DFT results

Calculations on K2CdSiTe4 [I-42m] with PET-MAD-S 1.6 (machine-learned potential) yield an atomic volume of 33.3 Å³ per atom.
With GGA-PBEsol, we obtain for BaAlGaSe4 [#40] (uniaxially strained by -1.5% along [001]) an atomic volume of 27.8 Å³ per atom.